compound  system  functional  remark  result
initially bare Cu(111), after adsorbing 1.5 N per nm²  reaction 1/2 N2(g) → N(surface), 0.66 nm² cell  RPBE//r²SCAN+rVV10  r2SCAN+rVV10 missed its lab check  mean reaction energy (from zero up to this coverage) 1.88 eV
amorphous HfO2 with 6.7 OH per nm², after adsorbing 5.0 HCl per nm²  reaction HCl(g) → HCl(surface, split or whole), 1.20 nm² cell  RPA@PBEsol//r²SCAN+rVV10  not checked against measurements; a rebuilt layer, which a real surface needn't reach; one patch of a glass that a learned potential made  mean reaction energy (from zero up to this coverage) -1.07 eV
initially unpassivated aluminum (110) surface with nitrogen adsorbed to an areal density of 1.1 atoms/nm²  reaction 1/2 N2(g) → N(surface), 0.90 nm^2 surface supercell  rev-vdW-DF2//r²SCAN+rVV10  r2SCAN+rVV10 missed its lab check  mean reaction energy (from zero up to this coverage) -1.25 eV
H-terminated Si(100)-(2×1), one H per dimer atom, after substituting F for 6.8 H per nm²  reaction H(surface) + HF(g) → F(surface) + H2(g), 1.18 nm^2 surface supercell  HSE06//r²SCAN+rVV10  r2SCAN+rVV10 missed its lab check on metals  mean reaction energy (from zero up to this coverage) -0.79 eV; mean reaction energy (from 5.1 per nm² up to this coverage) -0.74 eV